{"compound": "4H-silicon carbide", "system": "defect pair of a B atom occupying a C lattice site and a C self-interstitial, 4H polytype, charge 0, spin 1/2, on the quasi-cubic site of C, about Cs symmetry, nucleus: C with 4 Si at 1.84 to 1.91 Å, 2.62 Å from the atom with the most spin, mean of 2 alike", "method": "HSE06", "remark": "this charge is never the stable one", "isotropic HFCC for ¹³C [MHz]": 19.9, "¹³C anisotropic hyperfine parameter b (A∥ = a + 2b) [MHz]": 2.77, "N↑ − N↓ in the atom's Voronoi cell [electrons]": 0.027, "PAW-sphere s spin population of the atom [electrons]": 0.003, "spin-up minus spin-down p occupation in the atom's PAW sphere [electrons]": 0.013}